First-principles data

DFT-r2SCAN run on alpha-Ge, Sn–N complex (Sn_Ge–N_Ge), at the measured lattice, charge +1, C3v symmetry, local vibrational mode: the 2nd highest of 2, 2-fold degenerate finished: share of the mode's kinetic energy (on the defect's N) = 0.91, share of the mode's kinetic energy (on a Ge 2.11 Å from the defect's N, the highest in share of 3 such) = 0.02, share of the mode's kinetic energy (on a Ge 2.11 Å from the defect's N, the 2nd highest in share of 3 such) = 0.02, share of the mode's kinetic energy (on a Ge 2.11 Å from the defect's N, the 3rd highest in share of 3 such) = 0.02
DFT-r2SCAN run on transport of a substitutional Nb atom with an accompanying vacancy on the Al sublattice along the Σ3 (112)[1-10] symmetric tilt grain boundary of CsCl-prototype IrAl (remark: not checked against measurements) finished: migration barrier (along [11-1]) = 3.99 eV
rev-vdW-DF2 on r2SCAN+rVV10 geometries run on non-crystalline WO3, reaction W-O + H2 → W-H + H-O of one molecule with one W-O bond, at the bond site of the lowest-energy saddle point identified (remark: barely checked against measurements; a learned potential made the glass; its cells are open ones, with large voids; probably about 0.2 eV too low, to judge by coupled cluster on molecules; the search is unsure in glasses with a metal; reducing the cations instead may be far more favourable; the attacked bond doesn't fully break) finished: activation barrier (from the molecule's lowest state beside the bond) = 1.41 eV
DFT-r2SCAN run on a-Ga-Zn-O (cation ratio Ga:Zn = 1:5), O atom (bonded to 1 Ga and 2 Zn; 2.64 Å from the defect) at an O vacancy holding two H (charge 0; as two H on metals; the missing O was bonded to 1 Ga and 3 Zn; nearest metals Zn at 1.6 Å, Ga at 2.0 Å, Zn at 2.2 Å, Zn at 2.3 Å and Ga at 3.3 Å) (remark: such values missed their lab check; a learned potential made the glass) finished: quadrupole coupling C_Q of ¹⁷O = 5.72 MHz, field-gradient asymmetry η = 0.07
DFT-HSE06 run on zincite (ZnO), vacancy–Mg complex (V_O–Mg_Zn), overall spin moment 1 μB when the defect charge is +1, 0 μB when it is 0 (remark: one charge is never the lowest (negative U); the pair isn't bound at some charges; such values missed their lab check) finished: relaxation energy (charge +1, from the geometry of charge 0) = 1.09 eV, Huang Rhys factor (charge +1, from the geometry of charge 0) = 60, effective phonon energy (charge +1, along the +1/0 configuration coordinate) = 15 meV, relaxation energy (charge 0, from the geometry of charge +1) = 1.07 eV, Huang Rhys factor (charge 0, from the geometry of charge +1) = 44, effective phonon energy (charge 0, along the +1/0 configuration coordinate) = 21 meV
DFT-r2SCAN run on a-Ga-Zn-O (cation ratio Ga:Zn = 2:1), O atom (bonded to 2 Ga and 1 Zn; 3.13 Å from the defect) (the lower in coupling of 2 such) at an O vacancy holding two H (charge +2; as one H on metal and a hydroxyl; the missing O was bonded to 2 Ga and 2 Zn; nearest metals Ga at 1.9 Å, Zn at 1.9 Å, Ga at 2.4 Å, Zn at 2.5 Å and Zn at 3.3 Å) (remark: such values missed their lab check; a learned potential made the glass) finished: quadrupole coupling C_Q of ¹⁷O = 4.66 MHz, field-gradient asymmetry η = 0.67
PBEsol on r2SCAN+rVV10 geometries run on a free-standing (001) film of 6 cation layers cut from monoclinic (P21/c) ZrO2, 2×1 cell, bare, doped with 1 Ce for Zr per 54 Å² cell, dopants in the middle layers (remark: not checked against measurements) finished: solution energy (taking up fluorite CeO2 and giving off monoclinic ZrO2) = 0.534 eV per Ce, magnitude of the change on doping in the vacuum-level step = 0.07 eV
rev-vdW-DF2 run on unmodified GaN (10-10) surface, ordered monolayer of the thiol C11H22S (R-SH → RS* + H*, R = undec-10-enyl, H* on a surface anion), Γ = 4.06 molecules nm⁻², 2/cell (remark: not checked against measurements) finished: reaction energy per molecule (from the uncoated surface and the gas, negative if favourable) = -3.50 eV, reaction energy per area (from the uncoated surface and the gas, negative if favourable) = -14.2 eV/nm²
DFT-HSE06 run on monoclinic HfO2 [P21/c], La–C complex (La_Hf–C_O), O site with Hf coordination number 3 and average bond distance 2.08 Å, supercell moment 0 μB for charge +3, 1 μB for charge +2 (remark: it has rearranged away from the named sites; from an extrapolated curve; such barriers missed their lab check, and real ones can be far lower) finished: classical capture barrier from the configuration-coordinate curves (electron capture at charge +3) = 0.68 eV
rev-vdW-DF2 run on cyclo[C(O)CCHCHCHCCHCH](ads) → CHCHCCHCHCHCCO(ads) on Rh(100) (remark: this method missed its lab check) finished: activation barrier from the adsorbed reactant = 0.80 eV
rev-vdW-DF2 run on surface reaction SiHCl3* → SiCl3* + H* over CoSi(100) (Co/Si termination) at a Me-amd coverage of 3.2 per nm², 1.56 nm² cell, Me-amd: N,N'-dimethylacetamidinate (remark: the layer has a lower arrangement that the search missed; a lower path may have been missed; the saddle is mainly another motion than the bond's breaking) finished: Si-H distance in the transition state (breaking bond) = 1.60 Å, magnitude of the transition state's imaginary frequency (rigid slab) = 82 cm-1, net Bader charge on the adsorbate in the transition state = -0.24 e, zero-point correction to the forward barrier = -0.07 eV
PBEsol on r2SCAN+rVV10 geometries run on zero-bias MIM junction of FE ZrO2(111) (Pca2_1) with Ru(0001) on both sides, 6 cation planes thick, hcp Ru strained to fit the film, abrupt single-domain model, polarization counted from cubic fluorite, with 1/2 O removed for each outermost cation at its top interface, at the bottom electrode (remark: the same calculation in r2SCAN+rVV10 missed its lab check; includes any change in the interface's bonding) finished: change in the electron barrier on polarization switching (pointing away from the electrode minus toward it) = -0.24 eV
detailed balance with unit sticking on rev-vdW-DF2 run on adsorbed SiI3N(CH3)2 on Si–Ti-terminated C54-TiSi2(131) (lattice constants ordered a < b < c) (remark: this method missed its lab check on binding energies; an adsorbed state has a lower form, perhaps behind a barrier; some starts fell apart, so it may be short-lived) finished: log10 of the desorption rate constant in s⁻¹ (200 °C) = -0.6, log10 of the desorption rate constant in s⁻¹ (300 °C) = 2.6, log10 of the desorption rate constant in s⁻¹ (400 °C) = 4.8
ωB97M-V/C-PCM//B3LYP-D4 run on Ge–Ge bond scission in GeH(GeH3)2-GeH3 (Ge cluster model) by aqueous OH⁻ in the presence of N(CH3)4⁺, direct mechanism with no adduct intermediate, 3 additional explicit waters, preformed etchant complex at 1 mol/L (remark: this method missed its lab check; the change with temperature is unreliable; ωB97M-V's barriers for Ge and SiGe are far above those from measured etch rates) finished: log10 of the Eyring rate per bond in s⁻¹ (80 °C, 1 mol/L of preassociated etchant) = -3.1
r2SCAN-D4/SMD//B3LYP-D4 run on cleavage of the Ge–O bond by H3PO4 in water for the GeCl(OH)2-OGeH3 cluster model of GeO2, explicit solvation by 3 further H2O, 1 mol dm⁻³ etchant, by an associative mechanism (remark: this method missed its lab check; the change with temperature is unreliable) finished: log10 of the Eyring rate per bond in s⁻¹ (80 °C, 1 mol/L of etchant) = 7.8, log10 of the Eyring rate per bond in s⁻¹ (160 °C, 1 mol/L of etchant) = 6.7
rev-vdW-DF2 run on β-Si3N4(0001) surface with 6.0 OH/nm² and 6.0 NH/nm², ordered monolayer of the silanetriol C12H25F3O3Si (O-H* + R-Si(OH)3 → O-Si(OH)2R* + H2O, R = 12,12,12-trifluorododecyl), Γ = 4 molecules nm⁻², 2/cell (remark: the silanes aren't cross-linked) finished: number of gauche bonds in the tails = 0 per cell, mean number of bonds to the surface = 1 per molecule, mean bond length from the molecule's Si to the surface's O = 1.65 Å